With HSE06 on r2SCAN geometries, we obtain for an O atom (bonded to 4 Zn; 3.56 Å from the defect) at interstitial H (charge -1; as a hydroxyl; nearest metals Zn at 2.6 Å, Zn at 2.6 Å, In at 2.7 Å, Ga at 2.8 Å and Ga at 3.1 Å) in low-density a-InGaZnO4 model with ρ = 4.75 g·cm⁻³ (remark: such values missed their lab check; a learned potential made the glass; metals trap two of the electrons, and in HSE06 such forms are almost never as stable as charge +1) an oxygen-17 quadrupolar coupling C_Q of -1.84 MHz.
With optB88-vdW//rev-vdW-DF2, we obtain for CF4 on Cu(111) (remark: the same calculation in rev-vdW-DF2 missed its lab check) an E_ads (negative if bound) of -0.20 eV and a formation energy E_f with respect to gaseous HF, CH4 and H2 of 2.26 eV.
Calculations on gaseous YCp2(OSiMe3) with PBE0-D3(BJ) yield a shortest Y-C bond length (center to ligand) of 2.632 angstrom, a longest center-to-ligand Y-C distance of 2.649 angstrom, a r(Y-O) between the central atom and the ligand of 2.046 angstrom, an intrinsic atomic orbital charge on the central Y of 1.33 e and a QTAIM charge on the central Y of 2.05 e.
Calculations on an O atom (neighbours Ga at 1.80 Å (which has 4 O), Zn at 1.88 Å (4 O), In at 2.17 Å (6 O)) in amorphous In-Ga-Zn oxide (In:Ga:Zn = 2:1:1) (defect-free, quenched sample 3, 1 eV broadening, energy scale calibrated to ZnO's measured peak) with LAK with a full core hole on r2SCAN geometries (remark: not checked against measurements; a learned potential made the glass) yield an O K-edge absorption cross section at the 1st of 3 peaks of 0.78 Mb, an O K-edge absorption cross section at the 2nd of 3 peaks of 0.86 Mb and an absolute height of the 3rd of 3 oxygen K-edge absorption peaks of 0.80 Mb.
With HSEsol, we obtain for Pb replacing Zr (Pb_Zr) in m-ZrO2 (ground-state configuration in each charge state) (remark: not checked against measurements) a (0/2−) level relative to the valence band maximum of 3.23 eV, a dε(0/-2)/dP, referenced to the VBM of 43 meV/GPa and a pressure coefficient of EC − ε(0/-2) of -36 meV/GPa.
With RPBE//rev-vdW-DF2, we obtain for adsorbed WCl6 on Si-terminated tetragonal WSi2(112) (remark: the same calculation in rev-vdW-DF2 missed its lab check on binding energies; some starts fell apart, so it may be short-lived) a G_ads (harmonic), 10 Pa, 200 °C of -0.08 eV, a G_ads (harmonic), 10 Pa, 300 °C of 0.15 eV and a G_ads (harmonic), 10 Pa, 400 °C of 0.39 eV.
With rev-vdW-DF2, we obtain for Ru(CO)5 adsorbed on Al-terminated RuAl(100) a minimum adsorbate–surface Ru–Al distance of 2.73 angstrom, a minimum adsorbate–surface C–Ru distance of 2.04 angstrom, a minimum adsorbate–surface C–Al distance of 2.19 angstrom, a minimum adsorbate–surface O–Al distance of 1.97 angstrom, a longest Ru–C bond in the adsorbed species of 2.11 angstrom and a longest C–O bond in the adsorbed species of 1.45 angstrom.
With LDA on r2SCAN+rVV10 geometries, we obtain for strontium substituted on the hafnium site at the 180° domain wall on (010) in ferroelectric Pca2_1 HfO2 (locally Pbca wall with tetragonal-mode reversal but no polar-layer shift, moving with O going through the metal plane, one q = -2 defect per 106 Å² of wall, located at (0, 0, 0) in the non-polar parent cell) (remark: not checked against measurements) an Eb of the pristine domain wall (same wall area) of 1.542 eV.
Calculations on a Zn atom (bonded to 3 O and 1 H; to 4 O without the defect; 1.80 Å from the defect) at interstitial H (charge -1; as H on metal; nearest metals Zn at 1.6 Å, Zn at 1.8 Å, Zn at 2.6 Å, Ga at 2.9 Å and Zn at 3.2 Å) in amorphous oxide of Ga and Zn in the atomic ratio 1:5 with r²SCAN (remark: not checked against measurements; a learned potential made the glass; usually not the lowest form at this charge; without the cell's charged background, about 0.2 eV higher per unit of positive charge; with the core hole its sign may differ) yield an initial-state Zn 1s core-level shift (CLS) from the mean Zn binding energy in the defect-free film of 0.52 eV and an initial-state contribution to the Zn 1s binding energy shift, referenced to the same atom with no defect present of 0.29 eV.
Calculations on a Si atom (bonded to 4 O at 1.57 to 1.62 Å; 5.8 Å into the amorphous SiO2 from the interface) in a stack of amorphous SiO2 with an amorphous Hf0.5Zr0.5O2 overlayer with HSE06 ΔSCF (remark: atoms' shifts narrowly missed their lab check; one small model of the interface; the frozen core made Si's shifts 12% too large in test molecules) yield a Si 2p CLS vs. mean BE inside a-SiO2 of -0.17 eV.
With PBE0-D3(BJ), we obtain for the gas-phase reaction MoEt6 + H2O → MoEt5(OH) + C2H6 (remark: not checked against measurements) a reaction enthalpy ΔHr at T = 298 K of -129.3 kJ/mol and a reaction entropy change at 298 K, 1 bar of -2 J/(mol K).
Calculations on an unsupported 5-cation-layer (111) slab cleaved from ferroelectric o-HfO2 (Pca21) (polar axis c, with 1 × (O²⁻ added on the positive face and O²⁻ taken off on the negative face) per 45 Å² cell) with r2SCAN+rVV10 (remark: not checked against measurements; includes the effect of the field from its faces' net charge) yield a surface excess energy per unit area relative to the parent crystal, averaged over both sides of 1.864 J m⁻², a relative energy ΔE referenced to monoclinic P21/c bulk of 567.4 meV per cation and an E(film with charges on its faces) − E(bare film), per charge pair of 0.567 eV.
Calculations on the dissociation of adsorbed SiHCl3 into adsorbed SiHCl2 and Cl on Mo(321) with harmonic transition-state theory on r2SCAN+rVV10//rev-vdW-DF2 (remark: the same calculation in rev-vdW-DF2 missed its lab check on barriers; it probably has a faster way to split; the saddle is mainly another motion than the bond's breaking; further bonds break past the saddle) yield a log10 kf(200 °C) in s⁻¹ of 10.0, a log10 kf(300 °C) in s⁻¹ of 10.5, a log10 kf(400 °C) in s⁻¹ of 10.8, a base-10 logarithm of the per-site reverse rate constant in s⁻¹ at 300 °C and unit coverages of -23.4 and a log10 of the reactive sticking coefficient at 300 °C of 0.0.
With a collision-limit estimate on r2SCAN-D4//PBE0-D3(BJ), we obtain for the gas-phase reaction Zn(CH2tBu)Cl → ZnCl + CH2tBu (remark: not checked against measurements) a log10 of an upper bound on the high-pressure rate constant in s⁻¹ at 200 °C of -11.9, a log10 of an upper bound on the high-pressure rate constant in s⁻¹ at 300 °C of -6.4 and a log10 of an upper bound on the high-pressure rate constant in s⁻¹ at 400 °C of -2.6.
With optB88-vdW//r2SCAN+rVV10, we obtain for the reaction [C4H10O3P]H* + MoO2Cl2 → [C4H10O3P]MoOCl2(OH)* at a full inhibitor layer of butylphosphonic acid (bound by BuPO3H2 → PC4H10O3* + ½ H2; 5.4 per nm²) on bare W(110) (1.48 nm² cell) (remark: not checked against measurements; the adsorbed precursor is ionized, so this holds only at about one per cell) an activation energy Ea referenced to the adsorbed state of 0.83 eV.
Calculations on gaseous LuBr2 (name: lutetium dibromide) with ωB97M-V//ωB97X-D3(BJ) (remark: not checked against measurements) yield a vertical IE of 7.01 eV, an AIE of 6.89 eV, a VEA of 1.71 eV, an adiabatic EA of 1.93 eV and a vertical electron detachment energy of the anion of 2.02 eV.
With rev-vdW-DF2//r2SCAN+rVV10, we obtain for the reaction NH3(g) → N(surface) + 3/2 H2(g) on initially clean Ru(0001) after adsorption of 1.3 N atoms per nm² (cell area 0.76 nm²) (remark: r2SCAN+rVV10 missed its lab check) a ΔEr averaged over coverage from 0 to this value of -0.42 eV.
With a collision-limit estimate on ωB97M-V//PBE0-D3(BJ), we obtain for the gas-phase reaction ZrCl(OH)3 → ZrCl(OH)2 + OH (remark: not checked against measurements) a log10 of an upper bound on the high-pressure rate constant in s⁻¹ at 200 °C of -40.3, a log10 of an upper bound on the high-pressure rate constant in s⁻¹ at 300 °C of -30.3 and a log10 of an upper bound on the high-pressure rate constant in s⁻¹ at 400 °C of -23.3.
Calculations on SiO on Ni-terminated δ-Ni2Si(100), axes b < a < c with detailed balance with unit sticking on rev-vdW-DF2 (remark: this method missed its lab check on binding energies) yield a desorption rate constant at 200 °C, log10(k/s⁻¹) of -9.2, a desorption rate constant at 300 °C, log10(k/s⁻¹) of -4.7 and a desorption rate constant at 400 °C, log10(k/s⁻¹) of -1.6.
With rev-vdW-DF2//r2SCAN+rVV10, we obtain for the reaction CH3* → CH2* + H* (decomposition of an adsorbed fragment; the group's H moves to a surface N atom that is three or more bonds from its site, and its C atom bonds to a surface Ga atom that is two bonds from its site) at two bonded surface atoms (Ga-CH3 and N-H) on otherwise uncovered (11-20) surface of GaN (surface supercell of 1.14 nm²) (remark: r2SCAN+rVV10 missed its lab check on barriers; a structure isn't fully relaxed) a forward reaction barrier, Ea,fwd of 2.08 eV and a reverse barrier of 0.59 eV.
Calculations on the reaction 1/2 Cl2(g) → Cl(surface) on initially clean Ni(111) after adsorption of 19.2 Cl atoms per nm² (cell area 0.62 nm²) with RPBE//r2SCAN+rVV10 (remark: r2SCAN+rVV10 missed its lab check; a lower structure may exist; a rebuilt layer, which a real surface needn't reach; its electronic state is in doubt) yield a ΔEr averaged over coverage from 0 to this value of -0.81 eV and a mean differential reaction energy over the coverage step from 14.4 per nm² to this coverage of -0.69 eV.
Calculations on Si replacing Hf (Si_Hf) in ordered Hf0.5Zr0.5O2 (Pc) (polar orthorhombic phase, Hf and Zr in alternate (001) planes, charge 0, C1 symmetry, local vibrational mode: the 2nd highest of 3) with RPBE at r2SCAN's lattice (remark: its lab check passed, but had no case like this; the structure may be metastable in r2SCAN) yield a harmonic frequency ω of 908 cm-1.
With r²SCAN, we obtain for the Σ31 (7-32)[11-2] symmetric tilt grain boundary in fcc Ir a largest interstitial void radius, measured to the nearest nucleus of 2.25 angstrom.
Calculations on Mg/Hf co-substituted wurtzite Al0.67Sc0.33N with cation-site fractions of 4.17% Mg and 4.17% Hf (fully relaxed Al28Sc16Hf2Mg2N48 supercell, one special quasi-random structure) with DFT-LDA (remark: the same calculation in r2SCAN+rVV10 missed its lab check) yield an in-plane optical dielectric constant (perpendicular to c) of 5.50 and an ε∞ parallel to c of 5.86.
With rev-vdW-DF2 on r2SCAN+rVV10 geometries, we obtain for one Al atom on free-standing graphene with a six-atom hole (one ring) whose 6 rim atoms each carry one H (remark: the same calculation in r2SCAN+rVV10 missed its lab check) an adsorption energy at the most stable site, relative to the isolated atom (positive = bound) of 1.31 eV, an energy of the transition state for crossing the sheet, with the free atom as zero of 0.39 eV, an energy at the most stable site relative to an adatom on the pristine sheet of -0.16 eV and an energy of the penetration transition state referenced to the adatom on the pristine sheet of 1.53 eV.
Calculations on the reactant complex of the gas-phase abstraction WOCl4 + SiH3 → WOCl3 + SiH3Cl (doublet) with PBE0-D3(BJ)//ωB97X-D3(BJ) (remark: not checked against measurements; strong spin-orbit coupling is left out) yield a H(298 K) − ΣH(free reactants, 298 K) of -14.9 kJ/mol.
With r²SCAN, we obtain for an O atom (bonded to 4 In; 2.71 Å from the defect) at an O vacancy (charge +2; the missing O was bonded to 4 In and 1 Ga; nearest metals Ga at 2.2 Å, In at 2.2 Å, In at 2.4 Å, In at 2.5 Å and In at 2.6 Å) in amorphous oxide of In and Ga in the atomic ratio 3:1 (remark: not checked against measurements; a learned potential made the glass; includes a lasting rearrangement of the glass; without the cell's charged background, about 0.2 eV higher per unit of positive charge; with the core hole its sign may differ) an initial-state O 1s core-level shift (CLS) from the mean O binding energy in the defect-free film of 0.43 eV and an initial-state contribution to the O 1s binding energy shift, referenced to the same atom with no defect present of 0.57 eV.
Calculations on gaseous RuH(CO)4 (name: tetracarbonylhydridoruthenium) with PBE0-D3(BJ)//ωB97X-D3(BJ) (remark: not checked against measurements) yield a vertical IE of 7.87 eV, an AIE of 7.02 eV, a VEA of 1.94 eV, an adiabatic EA of 2.57 eV and a vertical electron detachment energy of the anion of 3.45 eV.
Calculations on dissociative electron capture by gaseous PbOCl to give PbCl + O⁻ with PBE0-D3(BJ)//ωB97X-D3(BJ) (remark: not checked against measurements) yield a 0 K thermochemical limit for the reaction of 1.27 eV.
With ωB97X-D3(BJ), we obtain for gaseous ZrF4(SMe2)⁺ (doublet, in loosely held pieces, cation of: (dimethyl sulfide)tetrafluorozirconium) a shortest Zr–F interatomic distance of 1.885 angstrom and a distance between Zr and S of 4.620 angstrom.
Calculations on the Σ17 (334)[1-10] symmetric tilt grain boundary in CsCl-type RhAl with r²SCAN (remark: a lower structure may exist) yield a largest interstitial void radius, measured to the nearest nucleus of 1.97 angstrom.
With CCSD(T)//ωB97X-D3(BJ), we obtain for the gas-phase dissociative electron attachment e⁻ + HfCl3(OSiH3) → HfCl2(OSiH3) + Cl⁻ (remark: not checked against measurements) a 0 K thermochemical limit for the reaction of 1.74 eV.